First-principles data

crystal & theory & remark & reaction enthalpy at 298 K [eV] \\
\hline
overall ALD reaction MoO$_2$Br$_2$(g) + 3 H$_2$(g) → Mo(s) + 2 HBr(g) + 2 H$_2$O(g) & ωB97M(2) with measured sublimation enthalpies & the same calculation in ωB97M-V missed its lab check & 0.00 \\